Compound, Symmetry, Case, Theory, Remark, Result
Cd2Mg5S7, R3m, -, MACE-MPA-0+D3(BJ) (machine-learned potential), -, B0 59 GPa
CaLiScIn, F-43m, on the lattice of CaMgScIn, DFT-r2SCAN, -, lowest zone-center optical phonon frequency (negative if imaginary) 122.9 1/cm
LiPF6, Fm-3m, -, r2SCAN+SOC, -, volume 11.9 A^3/atom
TiNbMoIr, F-43m, -, DFT-HSE06, -, formation energy from the elements -0.66 eV per atom
MgHfO3, R-3, -, DFT-PBEsol, doubtful, mh* (harmonic average over directions) 2.104 m_e
Zr3ScCd4, I4mm, -, MACE-MPA-0 (machine-learned potential), without LO-TO splitting, ω_max(Γ) 199 1/cm
BaPdAu2, R-3m, -, DFT-r2SCAN, -, volume 25.6 A^3/atom
CaSF, C2/m, -, HSEsol+SOC, doubtful, mh* (harmonic average over directions) 1.109 m_e